Within rev-vdW-DF2, monoclinic Ga3AlSe2S2 (space group Cm, No. 8) is found to have a cell parameter a of 6.387 Å, a lattice constant b of 3.689 Å, a length of lattice vector c of 15.84 Å, a calculated density of 4.078 g/cm3, a nearest-neighbor distance averaged over all atoms of 2.411 Å and a mean interatomic distance between aluminum and its 4 nearest neighbouring atoms of 2.386 Å.
tetragonal Rh2PdCu9 (space group P4/mmm, No. 123) was studied in HSE06 hybrid DFT, where its electronic density of states near the Fermi level (within about 0.4 eV) equals 0.430 states/eV per atom.
The (11-20) surface plane of hexagonal KZnP (space group P63/mmc, No. 194) (6.1 Å film) was studied in DFT (PBEsol), where its surface energy γ equals 0.63 J m-2.
Within PBEsol+DMFT, the (100) surface plane of tetragonal ScNiAlN (space group P4/nmm, No. 129) (6.6 Å film) is found to have a largest long-lived d-shell local moment in the paramagnetic state of 0.155 μB, a maximum instantaneous local moment of a d shell of 0.965 μB and a quasiparticle mass enhancement factor m*/mb of 1.317.
Within HSE06 hybrid DFT, the (100) surface plane of orthorhombic BeZn2Te3 (space group Imm2, No. 44) (6.3 Å film) is found to have a valence band maximum below the vacuum level of 5.81 eV.
Si substituting for Mo in BaMoO4 (space group C2/c) (1 in 4) was studied in r2SCAN meta-GGA, where its cell parameter a equals 7.893 Å, its lattice constant b equals 12.77 Å, its length of lattice vector c equals 5.595 Å, its mean dopant-site bond length (CN = 4) equals 1.628 Å and its ΔV_atom/V_atom equals -1.294 %.
Within SevenNet-l3i5 (machine-learned potential), tetragonal BaIrRhSi2 (space group I-4m2, No. 119) (remark: without LO-TO splitting) is found to have a highest-frequency Γ mode without LO–TO splitting of 347 cm-1.
Within MS-B86bl, rhombohedral Zr2VSe6 (space group R-3, No. 148) is found to have a net magnetic moment μ of 0.13 μB/atom.
The (001) surface of Lu2Te3 (space group Fddd) (6.3 Å film) was studied in DFT (PBEsol), where its EA equals 3.83 eV.
The (10-10) surface of NbCo (space group P63/mmc) (4.3 Å film) was studied in PBEsol+SOC, where its net magnetic moment μ equals 0.48 μB/atom.
The point defect S_O (site 1 of 2) in rhombohedral CaNi4O8 (space group R-3m, No. 166) (1 in 16) was studied in r2SCAN0, where its calculated widest gap in the density of states around EF equals 2.556 eV, its calculated energy of the lowest unoccupied state relative to the highest occupied state equals 2.556 eV, its total spin magnetic moment of the cell equals 4 μB and its largest local magnetic moment (spin contribution) equals 1.771 μB.
Within r2SCAN meta-GGA, the point defect Pd_Pt (site 2 of 2) in tetragonal IrPt4Ni5 (space group P4/mmm, No. 123) (25% Pd) is found to have an electronic density of states near the Fermi level (within about 0.4 eV) of 1.142 states/eV per atom, a spin polarization near the Fermi level of -38.64 %, a total spin magnetic moment of the cell of 5.823 μB and a largest local magnetic moment (spin contribution) of 0.918 μB.
monoclinic CuAu3Ag6 (space group C2, No. 5) was studied in MACE-MPA-0 (machine-learned potential), where its aggregate shear-wave velocity VS equals 1.443 km s⁻¹ and its Debye temperature ΘD from the average sound velocity equals 186.9 K.
The (110) surface plane of cubic AuInSb (space group F-43m, No. 216) (9.4 Å film) was studied in DFT (PBEsol), where its surface energy γ equals 0.49 J m-2.
Within HSE06 hybrid DFT, Mn2Fe5 (space group P-1) is found to have a calculated band gap of 0.00 eV.
Within DFT (PBEsol), the point defect Cl_Se (site 4 of 6) in triclinic CaAsSe3 (space group P1, No. 1) (1 in 18) is found to have a calculated energy of the lowest unoccupied state relative to the highest occupied state of 0.000 eV.
Within r2SCAN meta-GGA, the (100) surface plane of tetragonal Cd4FeOSe4 (space group I-4, No. 82) (9.1 Å film) (remark: doubtful) is found to have an electronic density of states near the Fermi level (within about 0.2 eV) of 0.174 states/eV per atom.
The (110) surface plane of orthorhombic YWC2 (space group Pnma, No. 62) (5.8 Å film) was studied in mTASK, where its electronic density of states near the Fermi level (within about 0.2 eV) equals 0.253 states/eV per atom.
Within DFT-LDA, monoclinic Pd3Si4 (space group C2/m, No. 12) is found to have a calculated band gap of 0.00 eV.
Within vdW-DF2, the neutral point defect V_Sn (site 1 of 3) in tetragonal Ba2Pd3AuSn4 (space group P-4m2, No. 115) (30-atom cell) is found to have an electronic density of states near the Fermi level (within about 0.4 eV) of 0.585 states/eV per atom.
Within HSE06 hybrid DFT, the (10-11) surface of Ti2In2N (space group R-3m) (8.1 Å film) is found to have an electronic density of states near the Fermi level (within about 0.2 eV) of 0.390 states/eV per atom.
orthorhombic Ga2BAs2Sb (space group Imm2, No. 44) was studied in DFT (PBEsol), where its average volume per atom equals 20.9 Å³/atom.
The (010) surface plane of monoclinic La2YScO6 (space group P21/c, No. 14) (8.9 Å film) was studied in TASK (remark: doubtful: the result may have an error that comes from the set-up or the analysis), where its calculated Eg^dir equals 5.085 eV.
Within PET-OMat-S (machine-learned potential), the (110) surface plane of cubic VMn2Ga (space group Fm-3m, No. 225) (8.1 Å film) is found to have a surface energy γ of 2.00 J m-2.